Simulation summary

Compound, Method, Remark, 0 K thermochemical threshold energy [eV]
IrH2 + O⁺ + 2e⁻ channel in the electron ionization of gas-phase Ir(O)H2, CCSD(T)//ωB97X-D3(BJ), not checked against measurements; some of this molecule's thresholds have a large triples correction, 18.01
gas-phase dissociative ionization e⁻ + InH(NMe3) → In(NMe3) + H⁺ + 2 e⁻, ωB97M-V//ωB97X-D3(BJ), not checked against measurements, 16.12